Computed values

With HSE06@PBE, we obtain for CdHgBr4 (P-4m2) (+1.5% biaxial strain in the (001) plane) a calculated smallest direct gap of 2.744 eV.
Calculations on Fe6Co5Ni (Cmmm, No. 65) ((100) in-plane biaxial strain of -1%) with PBE yield a longest distance from Ni to its first shell of neighbours of 2.470 Å and a strain normal to the (100) plane of 1.402 %.
With GLLB-SC, we obtain for delafossite CuRhO2 (R-3m, No. 166) (+1.6% uniaxial strain parallel to [1-100]) (remark: doubtful) a hole mass (harmonic mean over directions) of 2.071 m_e.
With r2SCAN, we obtain for CuO (P4_2/mmc, No. 131) a density of states within about 0.2 eV of the Fermi level of 0.551 states/eV per atom and a mean Fermi velocity of 2.971 10⁵ m/s.
With EAM (force field), we obtain for PtCu2Al2 (R3m, No. 160) (remark: doubtful: it relaxed to a cell whose proportions differ from the given one's by over 8%) a shear modulus (Hill average) of 38.18 GPa, a Young's modulus (Hill average) of 103.5 GPa, an elastic constant C11 of 190.9 GPa, an elastic constant C12 of 100.2 GPa, an elastic constant C13 of 76.53 GPa and an elastic constant C33 of 183.9 GPa.
With r²SCAN+rVV10, we obtain for GeSb2S4 (R3m, No. 160) a formation energy of -0.27 eV per atom.
With PBE+U, we obtain for Cs2RbCo3F9 (P6_3/mmc, No. 194) a net magnetic moment of 0.40 μB per atom.
With PW91, we obtain for Hf4Co7Ge6 (Im-3m) (remark: doubtful: it includes the strain energy of another functional's geometry) a formation energy of -0.58 eV per atom.
With PBEsol, we obtain for Sn5Ge3Si4 (P3m1, No. 156) a formation energy of 0.13 eV per atom.
With PBEsol, we obtain for SnGe2O6 (C2, No. 5) (+2% biaxial strain parallel to (010), zero out-of-plane strain) an energy relative to the unstrained cell of 2.316 meV/atom and a mean in-plane stress, positive in tension of 1.492 GPa.
With r2SCAN, we obtain for NbW2Mo (Pm, No. 6) (-0.75% uniaxial strain parallel to [100]) a volume of 16.3 Å³ per atom.
Calculations on ScInN2 (R-3m) (-0.75% uniaxial strain along [0001]) with GW (G0W0@PBE) yield a calculated band gap of 2.73 eV.
With rev-vdW-DF2, we obtain for PbSnS2 (R-3m, No. 166) a density of 6.346 g/cm³, a mean distance to the nearest neighbour of 2.929 Å, a lattice constant a of 4.163 Å, a lattice constant c of 20.40 Å and a shortest distance from Pb to another atom of 2.975 Å. In the lab, PbSnS2 (teallite, Pnma) shows a density of 6.501 g/cm³.
With GFN1-xTB (tight binding), we obtain for WMoS3Se (P3m1) (at 2 GPa) a calculated band gap of 1.31 eV.
With CHGNet 0.3.0+D3(BJ) (machine-learned potential), we obtain for TaNbO5 (Pm, No. 6) (+0.75% uniaxial strain parallel to [001]) (remark: doubtful) an energy relative to the unstrained cell of 0.227 meV/atom and a uniaxial stress, positive in tension of 0.706 GPa.
With PBEsol, we obtain for TaNbCN (Pmm2, No. 25) ((010) in-plane biaxial strain of -1.2%) a longest distance from N to its first shell of neighbours of 2.238 Å and a strain normal to the (010) plane of 0.702 %.
Calculations on ZrTa7C8 (I4/mmm, No. 139) ((001) in-plane biaxial strain of -1.2%) with PBEsol yield a lattice constant a of 4.418 Å, a lattice constant c of 17.92 Å, a density of 13.80 g/cm³, a mean distance to the nearest neighbour of 2.209 Å, a shortest distance from Ta to its first shell of neighbours of 2.209 Å and a longest distance from Ta to its first shell of neighbours of 2.255 Å.
With PBE, we obtain for Pt2RuNiSi4 (Pm, No. 6) a volume of 14.2 Å³ per atom.
Calculations on Na2Ga2S3Se (Pm) with PBE yield a density of states within about 0.2 eV of the Fermi level of 0.119 states/eV per atom.
Calculations on Ta2Nb2VN5 (Imm2, No. 44) (at p = 6 GPa) with PBEsol yield a density of states within about 0.2 eV of the Fermi level of 0.428 states/eV per atom.
With PBE, we obtain for Hf2Ta3C5 (R-3m, No. 166) a volume of 11.7 Å³ per atom.
Calculations on Sn5S3Se7 (Cm) (+2.4% biaxial strain in the (010) plane) with LDA (remark: doubtful) yield a hole mass (harmonic mean over directions) of 0.359 m_e.
With vdW-DF-cx, we obtain for W4Mo3 (Fmmm, No. 69) ((001) in-plane biaxial strain of -0.5%) a density of states within about 0.2 eV of the Fermi level of 0.537 states/eV per atom.
Calculations on HfTe2 (P-3m1, No. 164) with PBE+D3(BJ) (remark: without LO-TO splitting) yield a highest zone-center phonon frequency of 184 cm⁻¹.